First-principles data

GGA-PBEsol predicts that LaZrMn4 (space group F-43m) (1 + 1 superlattice) has a formation energy of 0.13 eV/atom. r²SCAN predicts that ErIrGe3 (space group I4mm) has a net magnetic moment of 0.51 μB/atom. PET-OMAD-S (machine-learned potential) predicts that PtGe2 (space group Fm-3m) has a Poisson's ratio (Hill average) of 0.461, a longitudinal speed of sound in a polycrystal of 3.645 km/s, a transverse speed of sound in a polycrystal of 0.984 km/s and an elastic Debye temperature of 127.6 K. PET-OMat-S (machine-learned potential) predicts that LaWN2 (space group P4/mmm) has a shear modulus (Hill average) of 119.9 GPa, a Young's modulus (Hill average) of 291.0 GPa, an elastic constant C11 of 535.6 GPa, an elastic constant C12 of 105.5 GPa, an elastic constant C13 of 89.18 GPa and an elastic constant C33 of 153.1 GPa. PBEsol+DMFT gives MoP (space group P63/mmc) a largest lasting moment of a d shell in the paramagnet of 0.050 μB, a largest instantaneous moment of a d shell of 1.722 μB and a mass enhancement of the quasiparticles of 1.105. r2SCAN+D3(BJ)-ATM gives Nb5RuGe2 (space group P-4m2) a volume of 16.2 Å³/atom. HSE predicts that B4SbAsP2 (space group Pm) (1/1 superlattice) has a mean electron effective mass of 0.28 m_e. GGA-PBEsol gives Co6NiPt (space group P4/mmm) (2/2 superlattice) a formation energy of 0.02 eV/atom. rVV10 predicts that a free-standing 2D crystal of Mn2SSe2 has a density of states within about 0.2 eV of the Fermi level of 0.509 states/eV per atom, a spin polarisation near the Fermi level of 26.43 % and a largest spin moment on one atom of 3.702 μB. SevenNet-0 (machine-learned potential) predicts that HfPtCo2Ni2 (space group Imm2) (1/1 superlattice) has a volume of 12.8 Å³/atom. HSE gives Gd3InO (space group Pm-3m) a net magnetic moment of 4.43 μB/atom. GGA-PBEsol gives Rh5Pb (space group Cmmm) a density of states within about 0.4 eV of the Fermi level of 1.289 states/eV per atom.